Simulation summary

| formula | space group | system | method | remark | result |
|---|---|---|---|---|---|
| cubic Br6 K2 W1 | Fm-3m | - | DFT-r2SCAN | doubtful | density of states within about 0.4 eV of the Fermi level 0.769 states/eV per atom |
| rhombohedral C1 Ge1 Si2 | R3m | B replacing C (B_{C}) (site 2 of 2), substitution level 1/8 | DFT-PBEsol | - | density of states within about 0.4 eV of the Fermi level 0.179 states/eV per atom |
| monoclinic Si3 Sn2 | Cm | - | DFT-PBEsol | - | density of states within about 0.4 eV of the Fermi level 0.147 states/eV per atom |
| orthorhombic Nb2 O8 Sn1 V1 | Imm2 | - | DFT-r2SCAN | - | density of states within about 0.4 eV of the Fermi level 0.298 states/eV per atom; spin polarisation near the Fermi level 55.27 %; largest spin moment on one atom 2.195 μB |
| MgSnSe2 | P4/mmm | - | DFT-PBE | - | density of states within about 0.4 eV of the Fermi level 0.093 states/eV per atom; highest zone-centre vibration of the computed cell 114.3 cm⁻¹ |
| tetragonal C2 Ta1 Ti1 | P4/mmm | - | r²SCAN+SOC | - | density of states within about 0.4 eV of the Fermi level 0.254 states/eV per atom |
| Au3Ag | C2/m | neutral H interstitial, 36-atom cell | PBE+D3(BJ) | - | density of states within about 0.4 eV of the Fermi level 0.262 states/eV per atom |
| trigonal Pt2Si (diplatinum silicide) | P31m | Ge replacing Si (Ge_{Si}) (9-fold site), substitution level 1/9 | DFT-PBE | - | density of states within about 0.4 eV of the Fermi level 0.200 states/eV per atom |
| trigonal Mo1 Nb1 S3 Se1 | P3m1 | Br replacing S (Br_{S}) (site 1 of 3), substitution level 1/12 | r²SCAN+D3(BJ) | doubtful: the cells may differ in a second way, such as a distortion that only some of them made, so their differences needn't come from the stated change | density of states within about 0.4 eV of the Fermi level 0.444 states/eV per atom |
| tetragonal Co2 Si2 Zr1 | I4/mmm | neutral vacant Si site (Va_{Si}), calculated in a cell of 25 atoms | DFT-PBE | - | density of states within about 0.4 eV of the Fermi level 0.717 states/eV per atom |
| hexagonal S4 Ta1 V1 | P-6m2 | - | rev-vdW-DF2 | - | density of states within about 0.4 eV of the Fermi level 0.559 states/eV per atom; spin polarisation near the Fermi level -12.74 %; largest spin moment on one atom 0.807 μB |
| hexagonal C1 Si3 Ti5 | P6_3/mcm | - | DFT-PBEsol | - | density of states within about 0.4 eV of the Fermi level 0.564 states/eV per atom |
| hexagonal Cu1 Na2 S4 Ti1 | P-6m2 | Cl replacing S (Cl_{S}) (next to 3 Ti), 25% Cl substitution | r²SCAN+rVV10 | - | density of states within about 0.4 eV of the Fermi level 0.319 states/eV per atom |
| θ-CuGa2 | P4/mmm | neutral vacant Ga site (Va_{Ga}), calculated in a cell of 24 atoms | DFT (LDA) | - | density of states within about 0.4 eV of the Fermi level 0.309 states/eV per atom |
| hexagonal Ca1 Cd1 Pb1 | P-62m | - | DFT-PBEsol | - | density of states within about 0.4 eV of the Fermi level 0.236 states/eV per atom |
| L11 NiCu | - | Li replacing Ni (Li_{Ni}), 12.5% Li substitution | DFT-PBEsol | - | density of states within about 0.4 eV of the Fermi level 0.819 states/eV per atom |
| TiTaRuCo | P4mm | - | BLYP | - | density of states within about 0.4 eV of the Fermi level 0.916 states/eV per atom; spin polarisation near the Fermi level 2.39 %; largest spin moment on one atom 1.045 μB |
| monoclinic Hf1 Se3 Ta1 Te1 | Pm | S replacing Se (S_{Se}) (site 4 of 6), substitution level 1/12 | PBE+D3(BJ) | - | density of states within about 0.4 eV of the Fermi level 0.411 states/eV per atom |
| monoclinic Hf1 N6 Zr5 | P2/m | neutral O interstitial (O_{i}), calculated in a cell of 24 atoms | DFT-r2SCAN | - | density of states within about 0.4 eV of the Fermi level 0.276 states/eV per atom |
| rhombohedral C5 Hf2 Ti3 | R-3m | - | DFT-r2SCAN | - | density of states within about 0.4 eV of the Fermi level 0.141 states/eV per atom |
| rhombohedral Hf3 Mo1 N6 W1 Zr1 | R3 | neutral vacant Zr site (Va_{Zr}), calculated in a cell of 48 atoms | DFT-r2SCAN | - | density of states within about 0.4 eV of the Fermi level 0.384 states/eV per atom |
| rhombohedral Co3 Ru1 Si4 | R3 | Bi replacing Si (Bi_{Si}) (next to 5 Co, 2 Ru and 6 Si), 25% Bi substitution | DFT-PBEsol | - | density of states within about 0.4 eV of the Fermi level 0.574 states/eV per atom; net spin moment of the cell 0.000 μB; largest spin moment on one atom 0.000 μB |
| Heusler LuAu2In | - | - | SCAN | - | density of states within about 0.4 eV of the Fermi level 0.351 states/eV per atom |
| rhombohedral As2 Be1 Ge1 | R3m | - | r²SCAN+D3(BJ) | - | density of states within about 0.4 eV of the Fermi level 0.041 states/eV per atom |